Calculated properties

[DFT (r2SCAN)] Ac2PH2Cl in P-3m1: modulus of the hydrogen nuclear quadrupole coupling e²Qq/h = 0.020 MHz, maximum hydrogen nuclear quadrupole resonance (NQR) frequency = 0.015 MHz, EFG tensor eigenvalue V_zz for Cl = 1.37 ×10²¹ V/m², EFG asymmetry parameter η at the Cl site = 0.00, modulus of the chlorine nuclear quadrupole coupling e²Qq/h = 2.71 MHz, maximum chlorine nuclear quadrupole resonance (NQR) frequency = 1.36 MHz
[r2SCAN+rVV10] triclinic C18H14Cl2OTi in #2: modulus of the oxygen nuclear quadrupole coupling e²Qq/h = 7.13 MHz, maximum oxygen nuclear quadrupole resonance (NQR) frequency = 2.07 MHz
[DFT (r2SCAN)] MnZn6Ga2 in C2/m: modulus of the gallium nuclear quadrupole coupling e²Qq/h = 16.4 MHz, maximum gallium nuclear quadrupole resonance (NQR) frequency = 8.23 MHz
[DFT (r2SCAN)] rhombohedral CaY2HfO6 in #146: modulus of the hafnium nuclear quadrupole coupling e²Qq/h = 636 MHz, maximum hafnium nuclear quadrupole resonance (NQR) frequency = 136 MHz
[DFT (r2SCAN)] tetragonal RbNi4As3 in #123: modulus of the nickel nuclear quadrupole coupling e²Qq/h = 6.42 MHz, maximum nickel nuclear quadrupole resonance (NQR) frequency = 3.21 MHz
[DFT (r2SCAN)] RuSbS in P21/c: modulus of the antimony nuclear quadrupole coupling e²Qq/h = 505 MHz, maximum antimony nuclear quadrupole resonance (NQR) frequency = 151 MHz, EFG tensor eigenvalue V_zz for S = -3.98 ×10²¹ V/m², EFG asymmetry parameter η at the S site = 0.37, modulus of the sulfur nuclear quadrupole coupling e²Qq/h = 6.68 MHz, maximum sulfur nuclear quadrupole resonance (NQR) frequency = 3.41 MHz
[DFT (r2SCAN)] tetragonal ScCoCuSi2 in #119: modulus of the cobalt nuclear quadrupole coupling e²Qq/h = 25.3 MHz, maximum cobalt nuclear quadrupole resonance (NQR) frequency = 5.42 MHz, EFG tensor eigenvalue V_zz for Cu = 0.20 ×10²¹ V/m², EFG asymmetry parameter η at the Cu site = 0.00, modulus of the copper nuclear quadrupole coupling e²Qq/h = 1.08 MHz, maximum copper nuclear quadrupole resonance (NQR) frequency = 0.539 MHz
[DFT (r2SCAN)] cubic V3Al in #223: modulus of the aluminum nuclear quadrupole coupling e²Qq/h = 1.33 MHz, maximum aluminum nuclear quadrupole resonance (NQR) frequency = 0.400 MHz